* B2H6/RuAl(110) adsorption system with a bare substrate, coverage 1.00 per nm², reacted: split into B2H4 (on Ru) and 2 × H (on Ru), 3 B-H bonds opened: rev-vdW-DF2 (remark: the same calculation in r2SCAN+rVV10 missed its lab check; other products may be lower) reactive chemisorption energy, gas-phase reference (negative = exothermic) -2.91 eV
* HfCp2Cl2 adsorbed on bare monoclinic WO3(001), coverage 0.92 per nm², reacted: split into HfC10H10Cl (on O and W) and Cl (on W), 1 Hf-Cl bond opened: HSE06-D3//r²SCAN+rVV10 (remark: not checked against measurements; other products may be lower) reactive chemisorption energy, gas-phase reference (negative = exothermic) -1.56 eV
* NF3 adsorbed on the clean β-Ga2O3(010) surface, coverage 0.73 per nm², reacted: split into NO (with O from the surface, unbound) and 3 × F (on Ga), 3 F-N bonds opened: HSE06-D3//r²SCAN+rVV10 (remark: not checked against measurements; the surface is metastable, as it has a lower form; other products may be lower) reactive chemisorption energy, gas-phase reference (negative = exothermic) -7.25 eV
* hexafluoroacetylacetone (enol) adsorbed on dried amorphous SiO2, with strained, exposed Si and 1.4 free OH per nm², coverage 0.69 per nm², reacted: split into C5HO2F6 (on Si) and H (on O), 1 O-H bond opened: RPBE-D3//r²SCAN+rVV10 (remark: the same calculation in r2SCAN+rVV10 missed its lab check; one small patch, and a learned potential made the glass; the surface is metastable, as it has a lower form; other products may be lower) reactive chemisorption energy, gas-phase reference (negative = exothermic) -2.17 eV
* HfCl4 adsorbed on hydroxylated monoclinic HfO2(-111), with 2.3 terminal OH and 2.3 bridging OH per nm², coverage 0.76 per nm², reacted: split into HfCl3 (on Hf and O) and Cl (on Hf), 1 Hf-Cl bond opened: ωB97M-V//r²SCAN+rVV10 (remark: not checked against measurements; other products may be lower) reactive chemisorption energy, gas-phase reference (negative = exothermic) -3.32 eV
* ClF3 on Si(100)-(2×1) with each dimer atom capped by a single Cl, coverage 0.85 per nm², reacted: split into Cl (on Si) and 3 × F (on Si), 3 Cl-F bonds opened: HSE06-D3//r²SCAN+rVV10 (remark: not checked against measurements; other products may be lower) reactive chemisorption energy, gas-phase reference (negative = exothermic) -10.26 eV
* HF on hydroxylated α-Al2O3(1-102) (4.1 terminal OH, 4.1 bridging OH per nm²), coverage 0.82 per nm², reacted: split into F (on Al) and H (on O), 1 F-H bond opened: HSE06-D3//r²SCAN+rVV10 (remark: not checked against measurements) reactive chemisorption energy, gas-phase reference (negative = exothermic) -2.47 eV
* CF/TiN(100) adsorption system with a bare substrate, coverage 0.86 per nm², reacted: split into C (on N and Ti) and F (on Ti), 1 C-F bond opened: rev-vdW-DF2 (remark: the same calculation in r2SCAN+rVV10 missed its lab check; other products may be lower) reactive chemisorption energy, gas-phase reference (negative = exothermic) -4.83 eV
* C2H4 adsorbed on bare Mo(110), coverage 0.89 per nm², reacted: split into C2H2 (on Mo) and 2 × H (on Mo), 2 C-H bonds opened: r²SCAN+rVV10 (remark: this method missed its lab check; other products may be lower) reactive chemisorption energy, gas-phase reference (negative = exothermic) -3.36 eV
* WF6 on fluorinated bixbyite In2O3(111) (3.4 bridging F/nm²), coverage 0.56 per nm², reacted: split into WF5 (on In and O) and F (on In), 1 W-F bond opened: rev-vdW-DF2//r²SCAN+rVV10 (remark: not checked against measurements; other products may be lower) reactive chemisorption energy, gas-phase reference (negative = exothermic) -1.51 eV
* Zr(NMe2)4 adsorbed on bare W(110), coverage 0.88 per nm², reacted: split into ZrC8H23N4 (on W) and H (on W), 2 C-H bonds opened and 1 Zr-H bond formed: vdW-DF2 (remark: the same calculation in r2SCAN+rVV10 missed its lab check; other products may be lower) reactive chemisorption energy, gas-phase reference (negative = exothermic) -2.08 eV
* SiH4 adsorbed on GaN(0001), with OH on three in four of the top Ga atoms and H2O on the rest, coverage 0.95 per nm², reacted: split into SiOH4 (with OH from the surface, unbound) and H (on Ga), 1 Si-H bond opened: HSE06-D3//r²SCAN+rVV10 (remark: not checked against measurements; the slab has an unscreened polarization field; the surface is metastable, as it has a lower form; other products may be lower) reactive chemisorption energy, gas-phase reference (negative = exothermic) -0.84 eV